Simulation summary

Within r²SCAN+D3(BJ), monoclinic Mg2Ge3ZnS6 [P2/m, no. 10] (remark: doubtful: it includes the strain energy of another functional's geometry) is found to have a formation energy of -0.8 eV/atom.
orthorhombic Mg3YLu2Pd2Au [Amm2, no. 38] was studied in PBEsol, where its formation energy equals -0.7 eV/atom.
Within HSE06, tetragonal Mg4Ag4Bi3Sb [I4mm, no. 107] is found to have a formation energy of -0.2 eV/atom.
Within TPSS, tetragonal TaNbS8 [P422, no. 89] (remark: doubtful: it includes the strain energy of another functional's geometry) is found to have a formation energy of -0.6 eV/atom.
monoclinic Mg2RhAu3Zn10 [Cm, no. 8] was studied in PET-OMat-S (machine-learned potential), where its formation energy equals -0.2 eV/atom.
Within HSE06, tetragonal Ti3Ga2 [P4/mbm, no. 127] is found to have a formation energy of -0.4 eV/atom.
Within LAK, tetragonal HfTiSi [P4/nmm, no. 129] (remark: doubtful: it includes the strain energy of another functional's geometry) is found to have a formation energy of -0.7 eV/atom.
Within PBEsol, ScNiCuAl [P-3m1] is found to have a formation energy of -0.5 eV/atom.